Task: estimate the LAK on r²SCAN geometries result for an O atom (bonded to 2 Ga and 1 Zn at 1.83 to 2.00 Å) in In-Ga-Zn oxide (amorphous, 2:1:2 metal atomic ratio) (defect-free, quenched sample 6) (remark: such values missed their lab check; a learned potential made the glass).
Answer: nuclear quadrupole coupling constant C_Q of ¹⁷O 4.35 MHz

Q: What does r²SCAN with semicore states give for an O atom (bonded to 1 In and 3 Ga at 1.91 to 2.16 Å) in In-Ga-Zn oxide (amorphous, 4:1:1 metal atomic ratio) (defect-free, quenched sample 7) (remark: such values missed their lab check; a learned potential made the glass)?
A: The nuclear quadrupole coupling constant C_Q of ¹⁷O is -3.05 MHz.

Task: estimate the r²SCAN with semicore states result for an O atom (bonded to 3 In and 1 Ga at 1.83 to 2.57 Å) in In-Ga-Zn oxide (amorphous, 3:2:1 metal atomic ratio) (defect-free, quenched sample 8) (remark: such values missed their lab check; a learned potential made the glass; the sign means little, as η is near 1).
Answer: nuclear quadrupole coupling constant C_Q of ¹⁷O -1.98 MHz

Task: estimate the DFT (r2SCAN) result for an O atom (bonded to 4 In; 2.98 Å from the defect) at an O vacancy holding one H (charge +1; as H on metal; the missing O was bonded to 4 In; nearest metals In at 2.3 Å, In at 2.4 Å, In at 2.5 Å, In at 2.6 Å and In at 3.5 Å) in glassy In2O3 (remark: such values missed their lab check; a learned potential made the glass).
Answer: nuclear quadrupole coupling constant C_Q of ¹⁷O -2.84 MHz and EFG tensor asymmetry 0.85

Task: estimate the HSE06 on r²SCAN geometries result for an O atom (bonded to 3 Ga; 2.88 Å from the defect) at an O vacancy holding two H (charge +2; as one H on metal and a hydroxyl; the missing O was bonded to 3 Ga; nearest metals Ga at 1.7 Å, Ga at 2.1 Å, Ga at 2.9 Å, Ga at 3.3 Å and Ga at 3.4 Å) in glassy Ga2O3 (remark: such values missed their lab check; a learned potential made the glass).
Answer: nuclear quadrupole coupling constant C_Q of ¹⁷O 5.78 MHz

Q: What does LAK on r²SCAN geometries give for an O atom (bonded to 2 In and 1 Ga; 3.51 Å from the defect) at an O vacancy (charge 0; the missing O was bonded to 2 In and 2 Ga; nearest metals In at 1.8 Å, Ga at 2.1 Å, Ga at 2.1 Å, In at 2.6 Å and Ga at 3.3 Å) in amorphous In-Ga mixed oxide with a molar In-to-Ga ratio of 1:2 (remark: such values missed their lab check; a learned potential made the glass)?
A: The nuclear quadrupole coupling constant C_Q of ¹⁷O is 4.99 MHz.

Q: What does HSE06 on r²SCAN geometries give for an O atom (bonded to 2 In and 1 Ga; 3.61 Å from the defect) at an O vacancy with one H 4.4 Å away (charge +1; as H on metal; the missing O was bonded to 1 In and 2 Ga; the metals nearest to the vacant site are Ga at 2.1 Å, Ga at 2.5 Å, In at 2.7 Å, In at 3.1 Å and Ga at 3.2 Å) in amorphous In-Ga mixed oxide with a molar In-to-Ga ratio of 2:1 (remark: such values missed their lab check; a learned potential made the glass)?
A: The nuclear quadrupole coupling constant C_Q of ¹⁷O is 6.17 MHz.

Q: What does LAK on r²SCAN geometries give for an O atom (bonded to 3 In and 1 Zn; 2.94 Å from the defect) at an O vacancy holding one H (charge -1; as H on metal; the missing O was bonded to 1 In, 1 Ga and 2 Zn; nearest metals Zn at 1.6 Å, Ga at 1.7 Å, Zn at 2.0 Å, In at 2.6 Å and Zn at 3.2 Å) in In-Ga-Zn oxide (amorphous, 4:2:3 metal atomic ratio) (remark: such values missed their lab check; a learned potential made the glass; it may ionize in a larger cell; metals trap two of the electrons, and in HSE06 such forms are almost never as stable as charge +1)?
A: The nuclear quadrupole coupling constant C_Q of ¹⁷O is 2.19 MHz.

Q: What does HSE06 on r²SCAN geometries give for an O atom (bonded to 1 In and 2 Ga; 3.35 Å from the defect) at an O vacancy holding one H (charge -1; as H on metal; the missing O was bonded to 3 Ga; nearest metals Ga at 1.7 Å, Ga at 1.8 Å, Ga at 2.2 Å, In at 3.2 Å and Ga at 3.4 Å) in amorphous In-Ga mixed oxide with a molar In-to-Ga ratio of 1:5 (remark: such values missed their lab check; a learned potential made the glass; metals trap two of the electrons, and in HSE06 such forms are almost never as stable as charge +1)?
A: The nuclear quadrupole coupling constant C_Q of ¹⁷O is 6.22 MHz.

Q: What does DFT (r2SCAN) give for an O atom (bonded to 1 In, 1 Ga and 2 Zn; 2.87 Å from the defect) at interstitial H (charge -1; as a hydroxyl; nearest metals In at 2.5 Å, Zn at 2.6 Å, In at 2.7 Å, In at 2.7 Å and Zn at 2.8 Å) in In-Ga-Zn oxide (amorphous, 1:2:1 metal atomic ratio) (remark: such values missed their lab check; a learned potential made the glass; it may ionize in a larger cell; metals trap two of the electrons, and in HSE06 such forms are almost never as stable as charge +1; includes a lasting rearrangement of the glass)?
A: The nuclear quadrupole coupling constant C_Q of ¹⁷O is 3.66 MHz and the EFG tensor asymmetry is 0.27.

Q: What does r²SCAN with semicore states give for an O atom (bonded to 3 Ga and 1 Zn at 1.93 to 2.05 Å) in amorphous In-Ga-Zn oxide (In:Ga:Zn = 1:4:1) (defect-free, quenched sample 7) (remark: such values missed their lab check; a learned potential made the glass; the sign means little, as η is near 1)?
A: The nuclear quadrupole coupling constant C_Q of ¹⁷O is 1.15 MHz.

Task: estimate the DFT (r2SCAN) result for an O atom (bonded to 3 In and 1 Zn; 3.36 Å from the defect) at an O vacancy holding two H (charge 0; as two H on metals; the missing O was bonded to 4 In; nearest metals In at 2.1 Å, In at 2.2 Å, In at 2.5 Å, In at 2.5 Å and Ga at 3.6 Å) in In-Ga-Zn oxide (amorphous, 3:1:2 metal atomic ratio) (remark: such values missed their lab check; a learned potential made the glass).
Answer: nuclear quadrupole coupling constant C_Q of ¹⁷O -2.41 MHz and EFG tensor asymmetry 0.59

Q: What does HSE06 on r²SCAN geometries give for an O atom (bonded to 3 In and 1 Zn; 3.24 Å from the defect) at an O vacancy (charge +2; the missing O was bonded to 3 In; nearest metals In at 1.9 Å, In at 2.2 Å, In at 2.5 Å, In at 3.0 Å and In at 3.2 Å) in amorphous In-Zn mixed oxide with a molar In-to-Zn ratio of 2:1 (remark: such values missed their lab check; a learned potential made the glass)?
A: The nuclear quadrupole coupling constant C_Q of ¹⁷O is -2.23 MHz.

Task: estimate the HSE06 on r²SCAN geometries result for an O atom (bonded to 1 Ga and 2 Zn; 2.87 Å from the defect) at interstitial H (charge -1; as a hydroxyl; nearest metals Zn at 2.5 Å, Zn at 2.8 Å, In at 2.8 Å, In at 2.8 Å and Zn at 2.8 Å) in In-Ga-Zn oxide (amorphous, 5:1:3 metal atomic ratio) (remark: such values missed their lab check; a learned potential made the glass; it may ionize in a larger cell; metals trap two of the electrons, and in HSE06 such forms are almost never as stable as charge +1; includes a lasting rearrangement of the glass).
Answer: nuclear quadrupole coupling constant C_Q of ¹⁷O 4.84 MHz

Q: What does DFT (r2SCAN) give for an O atom (bonded to 1 In and 2 Ga; 3.92 Å from the defect) at an O vacancy (charge +2; the missing O was bonded to 2 In and 1 Ga; nearest metals Ga at 2.1 Å, In at 2.2 Å, In at 2.3 Å, In at 3.2 Å and Zn at 3.3 Å) in amorphous In-Ga-Zn oxide (In:Ga:Zn = 3:1:1) (remark: such values missed their lab check; a learned potential made the glass; includes a lasting rearrangement of the glass)?
A: The nuclear quadrupole coupling constant C_Q of ¹⁷O is 4.59 MHz and the EFG tensor asymmetry is 0.16.

Task: estimate the r²SCAN with semicore states result for an O atom (bonded to 4 In at 2.12 to 2.40 Å) in amorphous In-Zn mixed oxide with a molar In-to-Zn ratio of 5:1 (defect-free, quenched sample 7) (remark: such values missed their lab check; a learned potential made the glass).
Answer: nuclear quadrupole coupling constant C_Q of ¹⁷O 2.63 MHz

Task: estimate the HSE06 on r²SCAN geometries result for an O atom (bonded to 2 In, 1 Ga and 1 Zn; 2.52 Å from the defect) at interstitial H (charge -1; as H on metal; nearest metals In at 1.9 Å, In at 2.2 Å, Ga at 2.9 Å, Zn at 2.9 Å and In at 3.1 Å) in In-Ga-Zn oxide (amorphous, 10:1:1 metal atomic ratio) (remark: such values missed their lab check; a learned potential made the glass; usually not the lowest form at this charge).
Answer: nuclear quadrupole coupling constant C_Q of ¹⁷O 2.90 MHz

Task: estimate the DFT (r2SCAN) result for an O atom (bonded to 3 In and 1 Ga; 2.95 Å from the defect) at interstitial H (charge +1; as a hydroxyl; nearest metals Ga at 2.2 Å, In at 2.6 Å, In at 2.6 Å, In at 2.7 Å and In at 2.7 Å) in amorphous In-Ga mixed oxide with a molar In-to-Ga ratio of 3:1 (remark: such values missed their lab check; a learned potential made the glass).
Answer: nuclear quadrupole coupling constant C_Q of ¹⁷O 3.17 MHz and EFG tensor asymmetry 0.14

Q: What does r²SCAN with semicore states give for an O atom (bonded to 3 In and 1 Zn at 2.12 to 2.20 Å) in amorphous In-Ga-Zn oxide (In:Ga:Zn = 5:1:6) (defect-free, quenched sample 5) (remark: such values missed their lab check; a learned potential made the glass)?
A: The nuclear quadrupole coupling constant C_Q of ¹⁷O is 4.09 MHz.

Q: What does HSE06 on r²SCAN geometries give for an O atom (bonded to 2 Ga and 2 Zn; 3.88 Å from the defect) at interstitial H (charge +1; as a hydroxyl; nearest metals Ga at 2.3 Å, Ga at 2.4 Å, Zn at 2.5 Å, Zn at 2.9 Å and Ga at 3.1 Å) in In-Ga-Zn oxide (amorphous, 1:3:2 metal atomic ratio) (remark: such values missed their lab check; a learned potential made the glass; includes a lasting rearrangement of the glass)?
A: The nuclear quadrupole coupling constant C_Q of ¹⁷O is 3.17 MHz.

Q: What does LAK on r²SCAN geometries give for an O atom (bonded to 1 In and 3 Zn; 3.00 Å from the defect) at an O vacancy (charge +2; the missing O was bonded to 4 Zn; nearest metals Zn at 2.0 Å, Zn at 2.4 Å, Zn at 2.8 Å, Zn at 2.8 Å and Zn at 3.1 Å) in amorphous In-Zn mixed oxide with a molar In-to-Zn ratio of 1:2 (remark: such values missed their lab check; a learned potential made the glass; includes a lasting rearrangement of the glass)?
A: The nuclear quadrupole coupling constant C_Q of ¹⁷O is 2.04 MHz.

Q: What does DFT (r2SCAN) give for an O atom (bonded to 2 Ga and 1 Zn; 3.70 Å from the defect) at an O vacancy holding one H (charge +1; as H on metal; the missing O was bonded to 3 Ga; nearest metals Ga at 1.8 Å, Ga at 2.3 Å, Ga at 3.1 Å, Zn at 3.1 Å and Ga at 3.5 Å) in amorphous Ga-Zn mixed oxide with a molar Ga-to-Zn ratio of 5:1 (remark: such values missed their lab check; a learned potential made the glass)?
A: The nuclear quadrupole coupling constant C_Q of ¹⁷O is 6.45 MHz and the EFG tensor asymmetry is 0.52.

Q: What does LAK on r²SCAN geometries give for an O atom (bonded to 1 Ga and 2 Zn; 3.54 Å from the defect) at an O vacancy (charge 0; the missing O was bonded to 4 Zn; nearest metals Zn at 1.6 Å, Zn at 1.7 Å, Zn at 1.9 Å, Zn at 2.4 Å and Zn at 3.1 Å) in amorphous Ga-Zn mixed oxide with a molar Ga-to-Zn ratio of 1:5 (remark: such values missed their lab check; a learned potential made the glass)?
A: The nuclear quadrupole coupling constant C_Q of ¹⁷O is 4.10 MHz.

Q: What does DFT (r2SCAN) give for an O atom (bonded to 1 Ga and 2 Zn; 3.62 Å from the defect) at an O vacancy holding one H (charge +1; as H on metal; the missing O was bonded to 3 Ga; nearest metals Ga at 1.9 Å, Ga at 2.4 Å, Ga at 2.8 Å, Zn at 2.9 Å and Zn at 3.4 Å) in amorphous Ga-Zn mixed oxide with a molar Ga-to-Zn ratio of 1:1 (remark: such values missed their lab check; a learned potential made the glass)?
A: The nuclear quadrupole coupling constant C_Q of ¹⁷O is -4.31 MHz and the EFG tensor asymmetry is 0.48.